According to vdW-DF-cx, MgLaCuAu (space group R3m) has an E$_{form}$ of -0.4 eV atom⁻¹. At the r²SCAN level, NbAuAl (space group P63/mmc) shows an E$_{form}$ of -0.3 eV atom⁻¹. According to mBEEF, ZrHf$_{2}$B$_{6}$ (space group P6/mmm) has an E$_{form}$ of -1.0 eV atom⁻¹. At the GGA-PBEsol level, Na2MnSnBr6 (space group R3) shows an E$_{form}$ of -1.2 eV atom⁻¹. At the PET-OMat-S (machine-learned potential) level, MnReGa$_{2}$Si$_{2}$ (space group Imma) shows an E$_{form}$ of -0.3 eV atom⁻¹. At the GGA-PBEsol level, TiCu$_{3}$ (space group Pm$\bar{3}$m) shows an E$_{form}$ of 0.1 eV atom⁻¹. According to GGA-PBEsol, CdMg2SeTe2 (space group C222) has an E$_{form}$ of -0.7 eV atom⁻¹. According to SOGGA11, half-Heusler ErPtBi has an E$_{form}$ of -1.1 eV atom⁻¹. At the r²SCAN level, Sc$_{2}$PdAg (space group Fm$\bar{3}$m) shows an E$_{form}$ of -0.6 eV atom⁻¹. At the r²SCAN level, Ga$_{5}$N$_{2}$Sb$_{3}$ (space group R3m) shows an E$_{form}$ of 0.1 eV atom⁻¹. According to r2SCAN+D3(BJ), MgCu$_{2}$In$_{2}$S$_{5}$ (space group Cm) has an E$_{form}$ of -0.9 eV atom⁻¹. At the vdW-DF-C09 level, MoTlOCl$_{4}$ (space group C2) shows an E$_{form}$ of -1.6 eV atom⁻¹. At the LDA level, phi-AgIn$_{2}$ (space group I4/mcm) shows an E$_{form}$ of -0.1 eV atom⁻¹. At the LDA level, NaLiSe (space group P4/nmm) shows an E$_{form}$ of -1.2 eV atom⁻¹. According to HSE, Ti$_{3}$Ge$_{5}$As (space group C2) has an E$_{form}$ of -0.5 eV atom⁻¹. According to r²SCAN, TiAlMoNi (space group Cmm2) has an E$_{form}$ of -0.3 eV atom⁻¹.